{"formula": "CaSi2O5", "sg": "P-1", "case": "Bi substituting for Si (site 2 of 5), 1 in 8", "xc": "TASK", "net spin moment of the cell [μB]": 1, "largest spin moment on one atom [μB]": 0.202}
{"formula": "La2W2O9", "sg": "P-1", "case": "Sn substituting for W (6-fold site), 1 in 4", "xc": "r2SCAN+D3(BJ)", "net spin moment of the cell [μB]": 2, "largest spin moment on one atom [μB]": 0.644}
{"formula": "HPN2", "sg": "No. 19", "case": "neutral V_N (2-fold site), 32-atom cell", "xc": "LDA", "net spin moment of the cell [μB]": 1, "largest spin moment on one atom [μB]": 0.382}
{"formula": "double perovskite Ba2HoNbO6", "case": "Rb_Ba, 1 in 8", "xc": "r²SCAN", "net spin moment of the cell [μB]": 17, "largest spin moment on one atom [μB]": 3.994}
{"formula": "La2MoO6", "sg": "No. 142", "case": "Ru_Mo, 1 in 4", "xc": "PBEsol", "net spin moment of the cell [μB]": 2, "largest spin moment on one atom [μB]": 0.846}
{"formula": "Si2CN4", "sg": "No. 7", "case": "Ni_Si, 1 in 8", "xc": "PBEsol", "remark": "doubtful: the cell isn't fully relaxed", "net spin moment of the cell [μB]": 2, "largest spin moment on one atom [μB]": 1.057}
{"formula": "rock-salt SnTe", "sg": "Fm-3m", "case": "Co substituting for Sn, 1 in 16", "xc": "HSE06", "net spin moment of the cell [μB]": 3, "largest spin moment on one atom [μB]": 2.527}
{"formula": "Ba3GeO5", "sg": "No. 215", "case": "Al_Ge, 1 in 4", "xc": "r²SCAN", "net spin moment of the cell [μB]": 1, "largest spin moment on one atom [μB]": 0.244}